Relaxed structures from a DFT study of these cases:
- Ge on Ga's site with added H near the interface of SiO2 on the polar faces of GaN
- Ge on Ga's site near the interface of SiO2 on the polar faces of GaN

They can include metastable forms and reference structures, such as a clean host or a free molecule. Learned potentials proposed many of the starting structures, and made any amorphous part.

A periodic cell (Ga78GeH6N75O73Si33, charge -1), relaxed in HSE06:
266
Lattice="11.4786 0 0 -0.4415 11.4701 0 0.483 -0.349 25.1699" pbc="T T T"
N 2.291 8.862 0.414
N 8.452 7.219 0.495
N 4.587 11.127 0.588
N 9.371 4.198 0.685
N 6.241 4.892 0.724
N 3.212 5.744 0.692
N 0.104 6.492 0.697
N 5.405 8.023 0.668
N 1.875 0.475 0.83
N 0.996 3.483 0.838
N 10.697 9.578 0.805
N 7.715 10.367 0.827
N 10.303 1.206 0.893
N 7.188 1.944 0.881
N 4.099 2.741 0.945
Ga 1.867 7.072 1.241
Ga 10.246 7.751 1.243
Ga 4.062 9.361 1.194
Ga 3.706 0.902 1.328
Ga 8.003 5.447 1.252
Ga 4.986 6.211 1.348
Ga 7.192 8.562 1.306
Ga 1.013 10.105 1.297
Ga 6.754 0.132 1.365
Ga 8.966 2.449 1.429
Ga 2.75 4.01 1.424
Ga 11.11 4.754 1.355
Ga 0.552 1.719 1.491
Ga 5.867 3.2 1.512
Ga 9.447 10.905 1.48
N 8.042 5.51 3.235
N 1.876 7.054 3.213
N 10.235 7.791 3.224
N 7.178 8.553 3.248
N 4.068 9.337 3.181
N 0.996 10.091 3.249
N 6.742 0.144 3.313
N 3.655 0.916 3.299
N 11.127 4.739 3.308
N 4.967 6.265 3.28
N 0.564 1.696 3.406
N 8.936 2.456 3.375
N 5.85 3.208 3.42
N 2.747 3.994 3.351
N 9.402 10.863 3.397
Ga 1.894 0.393 3.949
Ga 3.196 5.787 3.928
Ga 0.101 6.538 3.895
Ga 8.49 7.274 3.919
Ga 5.396 8.063 3.873
Ga 2.316 8.827 3.883
Ga 10.721 9.556 3.934
Ga 7.618 10.334 3.948
Ga 4.528 11.111 3.911
Ga 10.27 1.186 4.017
Ga 7.173 1.92 4.001
Ga 4.065 2.699 3.993
Ga 0.983 3.491 3.992
Ga 9.355 4.257 3.959
Ga 6.298 5.014 3.966
N 5.398 8.068 5.821
N 2.299 8.833 5.822
N 1.875 0.395 5.896
N 7.153 1.939 5.932
N 4.058 2.716 5.938
N 0.98 3.477 5.919
N 9.347 4.261 5.905
N 6.284 5.024 5.906
N 3.205 5.78 5.866
N 0.1 6.536 5.862
N 8.481 7.288 5.873
N 10.718 9.568 5.88
N 7.61 10.341 5.893
N 4.529 11.135 5.852
N 10.264 1.175 5.957
Ga 4.068 9.347 6.434
Ga 6.731 0.145 6.547
Ga 3.634 0.91 6.538
Ga 8.919 2.466 6.536
Ga 11.126 4.746 6.525
Ga 4.96 6.303 6.534
Ga 1.884 7.052 6.489
Ga 10.24 7.803 6.534
Ga 7.152 8.56 6.52
Ga 9.386 10.828 6.537
Ga 0.574 1.683 6.559
Ga 5.838 3.243 6.557
Ga 2.734 4.017 6.557
Ga 8.027 5.529 6.593
Ga 0.991 10.09 6.551
N 4.062 9.366 8.333
N 1.909 7.05 8.412
N 6.742 0.15 8.494
N 3.626 0.915 8.484
N 0.583 1.674 8.509
N 8.903 2.463 8.458
N 5.824 3.268 8.503
N 2.711 4.036 8.496
N 11.12 4.725 8.46
N 4.974 6.352 8.488
N 10.217 7.805 8.486
N 7.113 8.555 8.469
N 0.989 10.096 8.517
N 9.399 10.805 8.479
N 8.002 5.528 8.553
Ga 10.241 1.166 9.014
Ga 0.136 6.533 8.993
Ga 7.14 1.96 9.125
Ga 4.034 2.739 9.062
Ga 9.349 4.237 9.124
Ga 2.335 8.812 9.102
Ga 4.522 11.117 9.097
Ga 1.89 0.395 9.203
Ga 0.96 3.47 9.179
Ga 3.216 5.803 9.204
Ga 8.45 7.308 9.217
Ge 5.335 8.151 9.205
Ga 10.727 9.55 9.203
Ga 7.633 10.328 9.165
Ga 6.229 5.037 9.27
N 10.216 1.152 10.889
N 3.98 2.733 10.945
N 0.221 6.517 10.856
N 2.445 8.786 11.023
N 7.121 1.943 11.067
N 9.349 4.212 11.052
N 3.272 5.76 11.13
N 7.72 10.317 11.096
N 4.544 11.081 11.061
N 0.887 3.418 11.187
N 8.49 7.282 11.193
N 10.81 9.483 11.231
N 1.924 0.386 11.253
N 6.202 4.965 11.282
Ga 4.304 9.157 11.449
Ga 8.918 2.414 11.644
Ga 11.1 4.84 11.595
Ga 10.344 7.601 11.647
Ga 6.787 0.119 11.66
Ga 3.763 0.988 11.672
Ga 0.425 1.551 11.671
Ga 5.715 3.113 11.723
Ga 1.924 7.012 11.746
Ga 9.512 10.865 11.702
Ga 2.716 3.993 11.793
Ga 8.013 5.454 11.778
Ga 1.162 9.991 11.874
Ga 7.266 8.61 12.089
Ga 4.937 6.268 12.206
N 5.492 8.067 12.321
O 10.651 6.025 13.062
O 10.912 0.314 13.193
O 4.896 2.072 13.204
H 2.637 3.908 13.322
H 1.68 6.962 13.259
O 6.752 -0.095 13.425
O 9.05 2.135 13.425
O 8.215 5.307 13.57
O 1.529 9.72 13.628
O 7.875 9.208 13.724
O 4.662 5.937 14.002
Si 9.859 1.032 14.267
Si 9.63 5.588 14.259
Si 7.194 10.495 14.432
Si 4.977 2.432 14.805
O 8.911 -0.084 14.938
O 6.14 3.57 14.916
O 3.21 8.013 14.919
Si 2.42 9.423 14.921
O 3.56 10.581 14.993
O 10.175 4.311 15.063
Si 3.884 6.581 15.242
O 3.55 2.993 15.323
O 9.615 6.847 15.282
O 10.678 1.74 15.458
O 2.672 5.538 15.589
O 5.38 1.179 15.73
O 6.147 10.261 15.671
O 1.009 3.498 15.804
Si 10.921 3.237 15.999
Si 2.511 4.003 16.035
Si 4.764 11.053 15.962
O 7.379 5.816 16.058
Si 6.806 4.284 16.199
O 1.519 9.484 16.26
Si 8.526 6.916 16.458
O 4.772 6.761 16.639
O 8.173 8.48 16.719
O 7.935 3.286 16.774
O 10.492 9.823 16.874
O 5.65 4.411 17.332
O 10.372 3.319 17.54
Si 0.502 9.541 17.48
Si 9.019 9.612 17.519
O 4.304 10.784 17.495
O 2.723 3.95 17.619
O 8.115 10.934 17.74
Si 5.291 5.887 17.914
O 9.13 6.415 17.876
Si 8.846 3.175 18.11
O 0.54 8.134 18.307
O 0.931 10.755 18.488
O 6.626 6.38 18.74
O 8.591 1.787 18.882
Si 4.902 -0.193 19.022
Si 8.025 0.286 19.041
Si 2.777 4.8 18.97
O 4.103 5.734 18.996
O 9.383 9.153 19.036
Si 8.166 5.936 19.088
O 6.438 0.255 19.207
O 8.395 4.331 19.164
O 1.488 5.761 19.171
O 4.012 1.145 19.273
Si 1.023 7.255 19.578
Si 1.208 -0.183 20.014
O 4.028 10.034 20.001
O 2.869 3.632 20.061
O 2.308 7.992 20.224
O 1.667 1.346 20.262
Si 3.133 2.063 20.291
Si 9.457 10.076 20.366
O 8.166 11.038 20.382
O 10.705 11.092 20.434
O 8.64 6.616 20.466
O 11.276 7.086 20.651
Si 2.877 9.338 20.917
O 1.661 10.396 21.013
Si 9.819 7.345 21.298
O 9.562 8.933 21.487
O 3.97 2.148 21.664
O 5.364 0.027 22.341
O 3.24 8.918 22.452
Si 4.843 1.459 22.805
O 9.681 6.752 22.828
O 5.738 8.953 23.39
O 4.925 4.48 23.485
O 11.063 4.588 23.529
O 2.331 5.055 23.539
O 1.122 7.649 23.5
O 6.043 2.241 23.566
O 9.784 2.236 23.602
O 8.363 4.41 23.615
O 6.986 6.57 23.639
O 1.122 1.191 23.72
O 7.791 -0.246 23.799
O 4.285 6.911 23.785
O 8.327 8.644 23.809
Si 2.286 8.704 23.764
Ga 5.609 10.687 23.781
O 9.911 10.662 23.819
O 3.703 1.024 23.945
Ga 6.604 4.006 23.95
Ga 0.761 5.898 23.91
Si 8.536 7.06 23.927
O 1.648 10.206 23.851
Si 9.79 3.772 24.033
Ga 10.856 0.902 24.092
Si 3.779 5.387 24.069
Si 5.743 7.557 24.071
Si 2.31 0.281 24.246
Si 8.449 10.174 24.234
H 7.643 1.566 25.027
H 1.486 3.079 24.987
H 11.12 9.349 24.961
H 4.662 2.418 25.102

A periodic cell (Ga78GeH7N75O73Si33, charge +2), relaxed in r2SCAN:
267
Lattice="11.4786 0 0 -0.4415 11.4701 0 0.483 -0.349 25.1699" pbc="T T T"
N 2.316 8.855 0.433
N 8.471 7.208 0.507
N 4.606 11.124 0.602
N 9.396 4.189 0.7
N 6.262 4.89 0.747
N 3.235 5.742 0.717
N 0.134 6.49 0.705
N 5.42 8.019 0.683
N 1.903 0.472 0.846
N 1.029 3.475 0.84
N 10.723 9.574 0.817
N 7.733 10.368 0.846
N 10.328 1.194 0.898
N 7.205 1.935 0.894
N 4.125 2.732 0.968
Ga 8.028 5.439 1.246
Ga 1.894 7.072 1.246
Ga 10.27 7.745 1.222
Ga 4.083 9.358 1.196
Ga 3.732 0.892 1.334
Ga 11.143 4.748 1.332
Ga 7.208 8.561 1.296
Ga 1.043 10.1 1.296
Ga 6.768 0.123 1.371
Ga 8.989 2.432 1.411
Ga 2.778 4.005 1.426
Ga 5.01 6.211 1.357
Ga 0.576 1.712 1.483
Ga 5.893 3.196 1.517
Ga 9.468 10.898 1.48
N 10.274 7.788 3.225
N 4.104 9.326 3.22
N 6.762 0.133 3.349
N 3.692 0.9 3.335
N 11.174 4.729 3.301
N 8.079 5.505 3.258
N 5 6.262 3.316
N 1.915 7.053 3.25
N 7.196 8.552 3.266
N 1.037 10.079 3.273
N 0.594 1.684 3.414
N 8.96 2.434 3.377
N 5.881 3.202 3.444
N 2.784 3.985 3.372
N 9.429 10.851 3.415
Ga 1.923 0.384 3.945
Ga 9.408 4.232 3.908
Ga 3.228 5.777 3.933
Ga 0.133 6.528 3.874
Ga 8.528 7.288 3.879
Ga 5.424 8.058 3.888
Ga 2.359 8.824 3.909
Ga 10.76 9.55 3.922
Ga 7.646 10.328 3.949
Ga 4.555 11.087 3.942
Ga 10.301 1.175 4.005
Ga 7.202 1.91 3.998
Ga 4.097 2.685 3.991
Ga 1.017 3.478 3.977
Ga 6.332 5.005 3.955
N 1.907 0.385 5.915
N 1.022 3.459 5.923
N 9.422 4.225 5.867
N 6.347 5.017 5.944
N 3.251 5.763 5.91
N 0.139 6.525 5.868
N 8.533 7.323 5.857
N 5.436 8.045 5.895
N 2.365 8.831 5.897
N 10.767 9.57 5.891
N 7.641 10.33 5.931
N 4.558 11.085 5.933
N 10.296 1.165 5.968
N 7.178 1.929 5.957
N 4.099 2.696 5.965
Ga 8.151 5.534 6.422
Ga 3.66 0.889 6.536
Ga 8.953 2.452 6.516
Ga 5.872 3.234 6.546
Ga 2.765 3.988 6.545
Ga 11.181 4.729 6.505
Ga 5.008 6.27 6.532
Ga 1.913 7.042 6.479
Ga 10.297 7.809 6.507
Ga 7.194 8.553 6.519
Ga 4.124 9.307 6.535
Ga 9.428 10.822 6.525
Ga 6.763 0.14 6.559
Ga 0.606 1.672 6.55
Ga 1.029 10.089 6.559
N 8.259 5.567 8.408
N 1.907 7.057 8.422
N 6.762 0.15 8.533
N 3.639 0.855 8.505
N 0.61 1.66 8.522
N 8.913 2.449 8.457
N 5.816 3.242 8.533
N 2.732 4.003 8.506
N 11.171 4.706 8.463
H 7.298 5.25 8.457
N 10.26 7.816 8.476
N 9.429 10.795 8.49
N 4.99 6.316 8.587
N 7.133 8.535 8.55
N 4.175 9.257 8.573
N 1.028 10.082 8.554
Ga 10.268 1.163 9.008
Ga 0.135 6.52 8.993
Ga 4 2.655 9.076
Ga 9.435 4.176 9.118
Ga 4.56 11.13 9.143
Ga 1.893 0.382 9.239
Ga 7.167 1.959 9.157
Ga 0.978 3.444 9.194
Ga 3.108 5.783 9.186
Ga 8.54 7.323 9.197
Ge 5.458 8.03 9.224
Ga 2.318 8.786 9.159
Ga 10.754 9.546 9.211
Ga 7.674 10.368 9.171
Ga 5.76 4.837 9.542
N 10.223 1.18 10.886
N 0.214 6.517 10.859
N 3.99 2.746 10.965
N 9.339 4.203 11.048
N 7.112 1.956 11.103
N 3.217 5.758 11.103
N 2.362 8.788 11.105
N 7.736 10.36 11.111
N 4.529 11.148 11.119
N 0.89 3.424 11.225
N 8.489 7.257 11.152
N 5.468 8.047 11.156
N 1.915 0.399 11.291
N 10.776 9.475 11.254
N 6.151 4.93 11.386
Ga 4.096 9.361 11.509
Ga 11.093 4.841 11.614
Ga 6.803 0.151 11.718
Ga 0.416 1.562 11.733
Ga 8.92 2.408 11.675
Ga 10.341 7.584 11.691
Ga 9.535 10.909 11.689
Ga 3.723 1.03 11.773
Ga 2.704 3.98 11.812
Ga 8.012 5.441 11.765
Ga 1.866 6.993 11.804
Ga 5.703 3.045 11.856
Ga 7.286 8.62 11.884
Ga 1.072 10.032 11.94
Ga 4.85 6.279 12.046
O 10.587 6.059 13.039
O 10.964 0.339 13.18
O 4.843 2 13.245
H 2.784 3.961 13.333
H 1.678 6.903 13.312
O 8.912 1.964 13.425
O 6.183 11.279 13.444
O 8.155 5.3 13.545
O 7.359 8.906 13.67
O 1.466 9.77 13.667
O 4.782 6.489 13.826
Si 9.574 5.577 14.248
Si 9.813 0.917 14.261
Si 7.057 10.332 14.412
O 8.5 11.084 14.705
Si 4.932 2.408 14.861
O 6.02 3.635 14.862
O 10.13 4.23 14.911
O 3.557 10.631 14.947
O 3.073 8.071 14.976
Si 2.358 9.521 14.979
Si 3.893 6.698 15.18
O 2.832 5.46 15.311
O 9.599 6.821 15.271
O 3.476 2.884 15.354
O 10.563 1.676 15.464
O 0.961 3.51 15.666
O 6.094 10.221 15.716
O 5.439 1.185 15.762
Si 10.874 3.209 15.926
Si 2.472 4.013 15.953
O 7.346 5.845 16.01
Si 4.731 11.064 15.996
Si 6.749 4.322 16.16
O 1.502 9.668 16.317
Si 8.495 6.946 16.443
O 4.76 6.806 16.571
O 8.171 8.525 16.648
O 7.878 3.3 16.686
O 10.469 9.89 16.852
O 5.587 4.449 17.285
O 10.323 3.373 17.449
O 2.595 4.113 17.531
Si 0.458 9.628 17.527
Si 8.996 9.655 17.495
O 4.208 10.795 17.493
O 8.067 10.968 17.67
Si 5.245 5.932 17.88
O 9.095 6.465 17.862
Si 8.795 3.205 18.035
O 0.516 8.183 18.28
O 0.856 10.817 18.566
O 6.586 6.424 18.689
O 8.565 1.816 18.801
Si 2.713 4.866 18.941
O 4.04 5.806 18.938
Si 4.848 -0.164 19.024
Si 7.979 0.322 18.982
O 9.363 9.209 19.014
O 6.388 0.305 19.13
O 8.329 4.357 19.082
Si 8.12 5.966 19.065
O 1.428 5.813 19.195
O 3.946 1.164 19.272
Si 0.976 7.319 19.579
O 2.859 3.658 19.98
O 4.01 10.062 20.007
Si 1.161 -0.134 20.104
O 2.261 8.052 20.225
O 1.62 1.401 20.336
Si 3.098 2.1 20.305
O 8.113 11.086 20.329
Si 9.398 10.113 20.372
O 8.591 6.614 20.457
O 10.663 11.104 20.536
O 11.217 7.174 20.637
Si 2.858 9.379 20.933
O 1.66 10.456 21.075
Si 9.756 7.375 21.288
O 9.424 8.952 21.483
O 3.966 2.198 21.666
O 5.364 0.045 22.315
O 3.256 8.929 22.454
Si 4.847 1.482 22.794
O 9.673 6.755 22.814
O 5.738 8.961 23.405
O 4.936 4.467 23.507
O 11.08 4.584 23.54
O 1.132 7.649 23.504
O 6.065 2.236 23.572
O 9.781 2.222 23.625
O 8.382 4.426 23.642
O 2.339 5.033 23.561
O 6.981 6.555 23.648
O 1.137 1.192 23.73
O 7.803 -0.245 23.804
O 4.283 6.91 23.797
Si 2.304 8.7 23.761
O 9.93 10.642 23.825
Ga 5.617 10.704 23.753
Ga 6.621 4.002 23.948
Ga 0.776 5.899 23.901
Si 8.538 7.04 23.928
O 8.319 8.628 23.851
O 1.657 10.198 23.881
O 3.722 1.031 23.95
Si 9.807 3.765 24.037
Ga 10.871 0.887 24.079
Si 3.789 5.38 24.08
Si 5.745 7.556 24.073
Si 2.331 0.28 24.248
Si 8.459 10.167 24.236
H 7.651 1.554 25.036
H 1.529 3.07 24.985
H 11.149 9.354 24.97
H 4.691 2.407 25.122

A periodic cell (Ga78GeH7N75O73Si33, charge +2), relaxed in r2SCAN:
267
Lattice="11.4786 0 0 -0.4415 11.4701 0 0.483 -0.349 25.1699" pbc="T T T"
N 2.303 8.858 0.429
N 8.459 7.204 0.513
N 4.594 11.121 0.592
N 9.385 4.188 0.713
N 3.218 5.744 0.706
N 0.126 6.492 0.693
N 5.406 8.023 0.668
N 1.891 0.471 0.841
N 1.02 3.471 0.832
N 6.249 4.891 0.758
N 10.713 9.575 0.811
N 7.724 10.371 0.839
N 10.324 1.186 0.891
N 7.194 1.927 0.876
N 4.105 2.729 0.955
Ga 8.015 5.437 1.243
Ga 1.882 7.076 1.243
Ga 10.266 7.747 1.208
Ga 4.069 9.359 1.193
Ga 3.719 0.888 1.329
Ga 11.143 4.749 1.317
Ga 4.988 6.22 1.338
Ga 7.191 8.568 1.28
Ga 1.032 10.101 1.297
Ga 6.754 0.117 1.365
Ga 8.977 2.416 1.392
Ga 2.766 4.007 1.423
Ga 0.568 1.709 1.484
Ga 5.875 3.179 1.492
Ga 9.459 10.894 1.479
N 1.898 7.055 3.246
N 10.274 7.791 3.214
N 4.089 9.325 3.215
N 6.748 0.128 3.342
N 3.677 0.895 3.328
N 11.179 4.73 3.287
N 8.065 5.499 3.317
N 4.969 6.274 3.294
N 7.175 8.56 3.251
N 1.025 10.078 3.274
N 0.584 1.683 3.414
N 8.949 2.411 3.359
N 5.861 3.179 3.418
N 2.775 3.984 3.367
N 9.419 10.842 3.414
Ga 8.526 7.335 3.834
Ga 9.436 4.187 3.855
Ga 6.254 4.984 3.891
Ga 3.204 5.779 3.937
Ga 0.125 6.529 3.881
Ga 5.408 8.062 3.891
Ga 2.347 8.824 3.916
Ga 10.754 9.551 3.933
Ga 4.54 11.086 3.946
Ga 1.913 0.382 3.953
Ga 10.296 1.162 4.01
Ga 7.189 1.901 3.994
Ga 4.078 2.675 3.993
Ga 1.014 3.473 3.985
Ga 7.633 10.332 3.954
N 9.423 4.201 5.85
N 1.896 0.383 5.918
N 7.172 1.922 5.944
N 1.005 3.463 5.926
N 6.29 5.003 5.901
Ga 8.103 5.506 5.945
N 3.238 5.765 5.905
N 0.124 6.522 5.871
N 8.52 7.329 5.85
N 5.428 8.048 5.889
N 2.352 8.828 5.898
N 10.752 9.557 5.9
N 7.633 10.322 5.931
N 4.546 11.087 5.93
N 10.286 1.161 5.968
N 4.086 2.696 5.957
Ga 8.937 2.435 6.534
Ga 11.169 4.734 6.528
Ga 1.903 7.04 6.5
Ga 10.287 7.798 6.536
Ga 7.175 8.555 6.545
Ga 4.111 9.311 6.544
Ga 9.419 10.817 6.541
Ga 6.752 0.133 6.565
Ga 3.649 0.892 6.554
Ga 0.596 1.672 6.563
Ga 5.859 3.211 6.565
Ga 2.755 3.989 6.556
Ga 4.983 6.284 6.554
Ga 1.018 10.086 6.574
H 7.682 5.558 7.855
N 1.91 7.042 8.435
N 6.758 0.144 8.53
N 3.641 0.881 8.512
N 0.603 1.665 8.525
N 8.909 2.455 8.463
N 5.828 3.25 8.521
N 2.717 4.011 8.505
N 11.123 4.713 8.473
N 10.231 7.797 8.496
N 9.424 10.797 8.498
N 5.002 6.32 8.574
N 7.137 8.535 8.56
N 4.168 9.267 8.569
N 1.021 10.083 8.56
N 7.974 5.509 8.826
Ga 10.265 1.167 9.023
Ga 0.136 6.517 9.017
Ga 4.033 2.71 9.084
Ga 1.9 0.394 9.248
Ga 7.154 1.958 9.153
Ga 0.967 3.454 9.201
Ga 9.39 4.183 9.169
Ga 3.17 5.77 9.197
Ge 5.449 8.029 9.218
Ga 2.314 8.779 9.166
Ga 10.746 9.543 9.228
Ga 7.668 10.371 9.188
Ga 4.55 11.141 9.151
Ga 8.523 7.327 9.285
Ga 6.168 4.943 9.398
N 10.221 1.185 10.897
N 0.21 6.522 10.878
N 3.981 2.753 10.964
N 7.113 1.963 11.097
N 9.347 4.206 11.097
N 3.211 5.765 11.11
N 5.472 8.053 11.148
N 2.364 8.794 11.107
N 7.733 10.368 11.125
N 4.529 11.152 11.126
N 0.888 3.429 11.223
N 8.503 7.278 11.227
N 1.919 0.407 11.295
N 6.182 4.943 11.349
N 10.781 9.483 11.264
Ga 4.1 9.36 11.51
Ga 11.098 4.844 11.639
Ga 6.798 0.168 11.73
Ga 0.418 1.569 11.736
Ga 8.914 2.412 11.695
Ga 10.354 7.592 11.733
Ga 9.535 10.914 11.702
Ga 3.732 1.047 11.779
Ga 5.699 3.092 11.803
Ga 2.705 3.987 11.811
Ga 8.008 5.445 11.82
Ga 1.875 6.996 11.812
Ga 7.278 8.632 11.911
Ga 1.081 10.042 11.943
Ga 4.872 6.25 12.008
O 10.614 6.062 13.072
O 10.964 0.343 13.189
O 4.866 2.027 13.231
H 2.75 3.951 13.332
H 1.668 6.932 13.318
O 8.913 1.965 13.444
O 6.63 -0.176 13.457
O 8.178 5.304 13.595
O 7.346 8.916 13.695
O 1.469 9.78 13.673
O 4.787 6.477 13.797
Si 9.817 0.92 14.275
Si 9.602 5.582 14.279
Si 7.056 10.347 14.428
O 8.505 11.087 14.723
Si 4.952 2.427 14.845
O 6.042 3.651 14.869
O 10.154 4.235 14.941
O 3.106 8.084 14.955
Si 2.372 9.524 14.975
O 3.558 10.648 14.952
Si 3.91 6.699 15.154
O 3.496 2.903 15.345
O 2.834 5.473 15.302
O 9.627 6.83 15.301
O 10.573 1.675 15.479
O 0.98 3.499 15.683
O 6.096 10.241 15.734
O 5.445 1.203 15.757
Si 10.893 3.204 15.946
Si 2.488 4.024 15.946
O 7.364 5.856 16.035
Si 4.731 11.086 15.998
Si 6.767 4.329 16.169
O 1.519 9.65 16.32
Si 8.512 6.957 16.46
O 4.775 6.802 16.552
O 7.896 3.307 16.696
O 8.181 8.536 16.658
O 10.483 9.897 16.857
O 5.605 4.455 17.296
O 10.339 3.367 17.471
O 2.617 4.13 17.525
Si 0.472 9.629 17.527
Si 9.01 9.665 17.5
O 4.205 10.817 17.495
O 8.087 10.982 17.68
Si 5.258 5.943 17.871
O 9.108 6.484 17.884
Si 8.807 3.212 18.048
O 0.52 8.189 18.29
O 0.872 10.821 18.566
O 6.592 6.437 18.692
O 8.566 1.827 18.821
Si 2.73 4.881 18.934
O 4.051 5.829 18.931
Si 4.857 -0.158 19.027
Si 7.99 0.329 18.992
O 9.375 9.216 19.021
O 6.399 0.3 19.137
O 8.339 4.368 19.091
Si 8.123 5.976 19.073
O 1.44 5.82 19.201
O 3.961 1.173 19.287
Si 0.979 7.322 19.585
O 2.878 3.673 19.975
O 4.017 10.063 20.007
Si 1.171 -0.121 20.099
O 2.256 8.062 20.243
O 1.623 1.418 20.323
Si 3.103 2.114 20.301
O 8.125 11.092 20.34
Si 9.41 10.119 20.376
O 8.585 6.621 20.472
O 10.676 11.11 20.538
O 11.219 7.168 20.643
Si 2.862 9.392 20.935
O 1.675 10.481 21.078
Si 9.759 7.379 21.291
O 9.436 8.957 21.49
O 3.954 2.211 21.675
O 5.363 0.052 22.304
O 3.253 8.947 22.463
Si 4.839 1.483 22.789
O 9.677 6.755 22.821
O 5.742 8.958 23.383
O 4.928 4.468 23.511
O 2.329 5.033 23.545
O 1.124 7.65 23.495
O 6.057 2.237 23.573
O 9.764 2.219 23.643
O 11.075 4.574 23.551
O 6.973 6.551 23.645
O 1.131 1.199 23.723
O 8.375 4.433 23.656
Ga 5.608 10.699 23.739
O 7.794 -0.25 23.795
O 4.274 6.911 23.786
Si 2.29 8.706 23.757
O 9.921 10.64 23.816
O 3.716 1.018 23.944
Ga 6.612 4.002 23.944
Ga 0.768 5.901 23.886
Si 8.531 7.032 23.926
O 8.315 8.621 23.857
O 1.63 10.197 23.88
Si 9.798 3.763 24.045
Ga 10.867 0.882 24.071
Si 3.776 5.382 24.07
Si 5.736 7.558 24.058
Si 2.319 0.279 24.242
Si 8.452 10.165 24.228
H 7.64 1.539 25.019
H 1.522 3.059 24.977
H 11.142 9.36 24.964
H 4.66 2.403 25.108
